(110) L21 ScNi$_{2}$Ga surface, 8.4 Å film; HSE12s; computed band gap 0.00 eV
copper cadmium gallium sulfide (CuCdGaS$_{3}$) in Cm, (010) face, 3.8 Å film; hybrid DFT (HSE06); ionization energy 6.03 eV
niobium sulfide (Nb$_{3}$S$_{4}$) in P6$_{3}$/m, point defect $\mathrm{C_{S}}$ (6-fold site), 1 in 16; hybrid DFT (HSE06); substitution energy 2.79 eV
La$_{2}$YNi intermetallic in Pnma, point defect $\mathrm{La_{Y}}$ (q = 0), 32-atom cell, from the pure elements; DFT (PBEsol); formation energy 0.00 eV
TiSnSSe$_{3}$ in Cm; SG4 (remark: doubtful: it includes the strain energy of another functional's geometry); formation energy -0.71 eV/atom
(110) ordered Hf$_{0.25}$Zr$_{0.75}$N surface in P4/mmm, 6.8 Å film; r²SCAN+SOC; density of states within about 0.2 eV of the Fermi level 0.315 states/eV per atom
Ru$_{2}$Co$_{3}$ intermetallic in Immm, (001) face, 12.6 Å film; DFT (PBEsol); work function 4.62 eV
ordered LaSe0.5S0.5Te2 in Amm2, no. 38, 2D slab, 2-layer stack; HSE06+D3(BJ); computed band gap 0.00 eV